Computed values

r2SCAN+rVV10 run on Nd3Dy in P63/mmc, (10-10) surface finished: E_vac − E_F = 3.20 eV
DFT-r2SCAN run on Pd5Ag2Sn in I4/mmm, (114) surface finished: E_vac − E_F = 4.78 eV
DFT-r2SCAN run on zirconium dialuminide (ZrAl2) in Fd-3m, (210) face finished: E_vac − E_F = 3.98 eV
DFT-r2SCAN run on Ni3Sn in P63/mmc, (21-30) surface, no spin finished: E_vac − E_F = 4.35 eV
DFT-r2SCAN run on LaNi2Cu2Al(201) slab in Cmmm, no spin finished: E_vac − E_F = 3.46 eV
DFT-r2SCAN run on Sc5Ge4(201) slab in Cmce finished: E_vac − E_F = 3.91 eV
r2SCAN+rVV10 run on SnSb2Te3 in P3m1, (11-20) surface finished: E_vac − E_F = 4.51 eV
DFT-r2SCAN run on Li3Ni4Al2(0001) slab in P-3m1, no spin finished: E_vac − E_F = 2.65 eV